Calculated properties

When MnPtNi₂ (space group Cmmm) is calculated with RPBE (remark: not the ground state), the magnetization M is 1.29 μB/atom. We ran DFT-PBE on ErNbO4 (space group I-4m2) and found that its magnetization M is 0.50 μB/atom. When TlV₂CrF₁₁ (space group C2/m) is calculated with DFT (r2SCAN), the magnetization M is 0.13 μB/atom. We ran DFT (r2SCAN) on Mn₂NAs (space group P-6m2) and found that its magnetization M is 1.00 μB/atom. We ran DFT-PBEsol on MgMnTe₂ (space group Cm) (under uniaxial strain of +2.25% in the [001] direction, other dimensions fixed) and found that its magnetization M is 0.00 μB/atom. When rhodochrosite (manganese(II) carbonate) (space group R-3c) ((0001) plane strained biaxially by -3%) is calculated with LAK, the magnetization M is 0.00 μB/atom. When KMnB₃O₆ (space group P-1) is calculated with DFT (r2SCAN), the magnetization M is 0.00 μB/atom. We ran PBE+D3(BJ) on VSe2 (space group R3m) (on the lattice of NbSe2) and found that its magnetization M is 0.30 μB/atom. We ran vdW-DF on CuScPCl (space group R3m) (at the lattice parameters of CuScAsCl) and found that its magnetization M is 0.00 μB/atom. When Sr₂VO₃F (space group P4/nmm) is calculated with DFT (r2SCAN), the magnetization M is 0.29 μB/atom. We ran DFT (r2SCAN) on Ni₃PF₁₂ (space group Im-3m) and found that its magnetization M is 0.31 μB/atom. We ran hybrid DFT (HSE06) on AuFeMn₂O₆ (space group R3) and found that its magnetization M is 0.10 μB/atom.